First-principles data

Crystal & Case & Theory & Remark & Result \\
\hline
isolated neutral Be–Zn atom pair & lowest-energy state found, with respect to the isolated atoms & scalar-relativistic CCSD(T) & not checked against measurements & interaction energy (0.35 Å apart) 682.0 eV; interaction energy (0.4 Å apart) 492.6 eV; interaction energy (0.45 Å apart) 365.6 eV; interaction energy (0.5 Å apart) 274.6 eV; interaction energy (0.6 Å apart) 156.3 eV; interaction energy (0.7 Å apart) 91.35 eV \\
an isolated pair of neutral Ni and Cd atoms & lowest electronic state found, relative to the separate atoms & scalar-relativistic ωB97M-V & not checked against measurements & interaction energy (1.3 Å apart) 39.71 eV; interaction energy (1.4 Å apart) 25.51 eV; interaction energy (1.5 Å apart) 16.41 eV; interaction energy (1.6 Å apart) 10.55 eV; interaction energy (1.8 Å apart) 4.202 eV; interaction energy (2 Å apart) 1.241 eV \\